Computed values

r2SCAN meta-GGA predicts that the La-Cu-Sn compound La$_{3}$Cu$_{4}$Sn$_{4}$ in Immm has a bulk modulus K of 77 GPa.
r2SCAN+rVV10 gives ScMo$_{2}$O$_{6}$ (scandium molybdenum oxide) in P2$_{1}$/c a bulk modulus K of 229 GPa.
DFT-LDA predicts that W$_{5}$MnB$_{18}$ (tungsten manganese boride) in P3m1 has a bulk modulus K of 304 GPa.
r2SCAN+U+rVV10 predicts that YCr(BO$_{3}$)$_{2}$ in R-3 has a bulk modulus K of 181 GPa.
r2SCAN meta-GGA predicts that NiRhGe2 in P21/m has a bulk modulus K of 160 GPa.
r2SCAN meta-GGA predicts that WAlSi in P3212 has a bulk modulus K of 206 GPa.
r2SCAN meta-GGA predicts that Sc$_{5}$Ge$_{2}$Sb$_{2}$ in Cmce has a bulk modulus K of 77 GPa.
r2SCAN meta-GGA predicts that Nb$_{2}$InC MAX phase has a bulk modulus K of 169 GPa.
r2SCAN meta-GGA gives Li$_{2}$MgSnS$_{4}$ (lithium magnesium tin sulfide) in Pmn2$_{1}$ a bulk modulus K of 40 GPa.
r2SCAN meta-GGA predicts that InGaAsP in R3m has a bulk modulus K of 73 GPa.
r2SCAN+rVV10 gives the Sr-Rh-Zn compound Sr$_{2}$RhZn in R3m a bulk modulus K of 28 GPa.
r2SCAN meta-GGA gives the Dy-Rh-Ga compound DyRhGa$_{5}$ in P4/mmm a bulk modulus K of 98 GPa.
r2SCAN meta-GGA gives ZrTi5N4 in C2/m a bulk modulus K of 212 GPa.
r2SCAN meta-GGA gives Mg$_{2}$GaSbO$_{6}$ in R3 a bulk modulus K of 170 GPa.
r2SCAN+rVV10 gives α-BiBr a bulk modulus K of 19 GPa.
r2SCAN+U gives Sr$_{16}$Co$_{7}$InNb$_{8}$O$_{48}$ in Fm-3m a bulk modulus K of 183 GPa.